{"formula": "Ba5La", "sg": "P2/m", "xc": "DFT-r2SCAN", "per-atom electron population of the occupied Ba(5p) states": 6.0, "occupied Ba 5p band center relative to the Fermi level [eV]": -14.57, "per-atom electron population of the occupied La(5d) states": 2.5, "occupied La 5d band center relative to the Fermi level [eV]": -0.64, "per-atom electron population of the occupied La(4f) states": 0.1, "occupied La 4f band center relative to the Fermi level [eV]": -0.46}
{"formula": "TiSiS", "sg": "P4/nmm, #129", "xc": "DFT-r2SCAN", "imaginary part of the dielectric constant due to interband transitions at 0.5 eV": 15, "imaginary part of the dielectric constant due to interband transitions at 0.75 eV": 6.1, "imaginary part of the dielectric constant due to interband transitions at 1 eV": 10, "imaginary part of the dielectric constant due to interband transitions at 1.25 eV": 15, "imaginary part of the dielectric constant due to interband transitions at 1.5 eV": 15, "imaginary part of the dielectric constant due to interband transitions at 2 eV": 20}
{"formula": "ZrCu4Zn8", "sg": "I4/mmm", "xc": "DFT-r2SCAN", "ρλ product along the least favorable axis [×10⁻¹⁶ Ω m²]": 16.3}
{"formula": "Zr3NiO", "sg": "Cmcm, #63", "xc": "DFT-r2SCAN", "spectral reflectance R(λ) at 450 nm [%]": 47, "spectral reflectance R(λ) at 550 nm [%]": 52, "spectral reflectance R(λ) at 633 nm [%]": 57, "spectral reflectance R(λ) at 650 nm [%]": 57}